Calculated properties

crystal; space group; case; functional; remark; result
Ba2Au7Bi; P-4m2, tetragonal; lead-on-bismuth substitution (Pb_Bi), 1/4 substitution; r2SCAN+rVV10; -; N(E) within ~0.4 eV of E_F 0.325 states/eV per atom
TiVMo2Pd2; Imma, orthorhombic; -; vdW-DF2; -; N(E) within ~0.4 eV of E_F 0.746 states/eV per atom
Ta4W3Ru; Pmmm, orthorhombic; neutral interstitial nitrogen (N_i), calculated in a cell of 32 atoms; HSEsol; -; N(E) within ~0.4 eV of E_F 0.383 states/eV per atom
La2YRh4Sb3; P-4m2, tetragonal; -; HSE06; -; N(E) within ~0.4 eV of E_F 0.553 states/eV per atom
ordered Sr0.5Ca0.5IrSi; P4mm, tetragonal; neutral calcium-on-strontium antisite defect (Ca_Sr), calculated in a cell of 24 atoms; r2SCAN; -; N(E) within ~0.4 eV of E_F 0.441 states/eV per atom
BaCu; R-3m, rhombohedral; neutral barium monovacancy (V_Ba), calculated in a cell of 28 atoms; PBEsol; doubtful: the average over energy may be far from the value at the Fermi level itself, and can even change the other way; N(E) within ~0.4 eV of E_F 0.760 states/eV per atom
RhMn3Te8; R-3m, rhombohedral; -; LDA; -; "N(E) within ~0.4 eV of E_F 0.661 states/eV per atom; electron spin polarization in an energy window around E_F -17.21 %; maximum site-projected spin moment 2.908 μB"
Ca2RhZn3; R-3m, rhombohedral; neutral zinc monovacancy (V_Zn), calculated in a cell of 24 atoms; HSE06; -; N(E) within ~0.4 eV of E_F 0.424 states/eV per atom
Ba5Pt2In; Fmmm, orthorhombic; -; OFR2; -; N(E) within ~0.4 eV of E_F 0.763 states/eV per atom
Ca2Pd3AgAs4; P-4m2; neutral As-on-Ca antisite, 40-atom cell; HSE06; -; N(E) within ~0.4 eV of E_F 0.288 states/eV per atom
ordered BaIn3.5Al0.5; C222, orthorhombic; lead-on-indium substitution (Pb_In) (site 1 of 5), 1/21 substitution; BLYP; -; N(E) within ~0.4 eV of E_F 0.329 states/eV per atom
La2TiIr4Ge3; C222, orthorhombic; copper-on-iridium substitution (Cu_Ir) (site 1 of 3), 1/12 substitution; TM; -; N(E) within ~0.4 eV of E_F 0.703 states/eV per atom
Pt2AuCu; P63/mmc; -; PBEsol; -; N(E) within ~0.4 eV of E_F 0.637 states/eV per atom
ZrPtPd2; P4/mmm, tetragonal; -; optB88-vdW; doubtful: the average over energy may be far from the value at the Fermi level itself, and can even change the other way; N(E) within ~0.4 eV of E_F 0.472 states/eV per atom
Zr6CoSn2; P-62m; Na substituting for Zr (13-fold site), 1 in 18; HSE06; -; N(E) within ~0.4 eV of E_F 0.688 states/eV per atom
Y5Sb3; P6_3/mcm, hexagonal; lutetium-on-yttrium substitution (Lu_Y) (15-fold site), 1/20 substitution; r2SCAN; -; N(E) within ~0.4 eV of E_F 0.714 states/eV per atom
Ti3SiGe2; P6_3/mmc, hexagonal; neutral titanium monovacancy (V_Ti) (next to 6 Ge), calculated in a cell of 36 atoms; r2SCAN; -; N(E) within ~0.4 eV of E_F 0.408 states/eV per atom
Sr2IrAuC; P4/mmm; P substituting for C, 1 in 6; HSE03; -; N(E) within ~0.4 eV of E_F 0.312 states/eV per atom
HfMnPd6; P6_3/mmc, hexagonal; -; PBEsol; -; "N(E) within ~0.4 eV of E_F 0.685 states/eV per atom; electron spin polarization in an energy window around E_F 14.86 %; isotropic shear modulus μ (Hill approximation) 74.38 GPa; Hill Young's modulus E_H 197.3 GPa; elastic stiffness constant C11 295.5 GPa; elastic stiffness constant C12 144.7 GPa"
Zr3Co3Zn2Hg; Amm2, orthorhombic; -; PBEsol; -; "N(E) within ~0.4 eV of E_F 0.820 states/eV per atom; electron spin polarization in an energy window around E_F -2.00 %; isotropic shear modulus μ (Hill approximation) 46.86 GPa; Hill Young's modulus E_H 127.2 GPa; highest Γ-point phonon frequency of the simulation cell 244.7 cm⁻¹; maximum site-projected spin moment 0.327 μB"
BaAg3Te3; R-3, rhombohedral; selenium-on-tellurium substitution (Se_Te), 1/12 substitution; r2SCAN; -; N(E) within ~0.4 eV of E_F 0.599 states/eV per atom
LaIr2Ga2; I4/mmm, tetragonal; tin-on-gallium substitution (Sn_Ga), 1/10 substitution; PBEsol; -; N(E) within ~0.4 eV of E_F 0.470 states/eV per atom
Fe11Si5; Pm-3m, cubic; platinum-on-iron substitution (Pt_Fe) (next to 3 Fe and 5 Si), 1/22 substitution; OFR2; -; "N(E) within ~0.4 eV of E_F 0.762 states/eV per atom; electron spin polarization in an energy window around E_F 19.89 %; net μ_spin per cell 28.59 μB; maximum site-projected spin moment 2.721 μB"
Sr3BiS4; I4/mmm, tetragonal; neutral interstitial hydrogen (H_i), calculated in a cell of 32 atoms; WC; -; N(E) within ~0.4 eV of E_F 0.133 states/eV per atom
Y2GaTe; R-3m, rhombohedral; -; r2SCAN; -; N(E) within ~0.4 eV of E_F 0.437 states/eV per atom
ScPt7; Fm-3m, cubic; -; AM05; -; N(E) within ~0.4 eV of E_F 0.965 states/eV per atom
Hf3Zr3CoIn2; P-62m, hexagonal; -; LDA; -; N(E) within ~0.4 eV of E_F 1.072 states/eV per atom
Mg4GaSn3; P4/mmm; neutral Ga-on-Sn antisite (site 1 of 2), 32-atom cell; HSE06; doubtful; N(E) within ~0.4 eV of E_F 0.384 states/eV per atom
Zr3Pt4; R-3, rhombohedral; cobalt-on-platinum substitution (Co_Pt) (site 1 of 3), 1/16 substitution; WC; -; N(E) within ~0.4 eV of E_F 0.681 states/eV per atom
full-Heusler FeCo2Ge; -; manganese-on-germanium substitution (Mn_Ge), 1/8 substitution; vdW-DF2; -; "N(E) within ~0.4 eV of E_F 1.109 states/eV per atom; electron spin polarization in an energy window around E_F -60.44 %; net μ_spin per cell 47.71 μB; maximum site-projected spin moment 3.324 μB"
NbO; Pm-3m, cubic; fluorine-on-oxygen substitution (F_O), 1/12 substitution; PBEsol; -; N(E) within ~0.4 eV of E_F 0.469 states/eV per atom
Ca8As5Se; I-4; Si substituting for As (site 1 of 2), 1 in 10; r2SCAN+SOC; -; N(E) within ~0.4 eV of E_F 0.367 states/eV per atom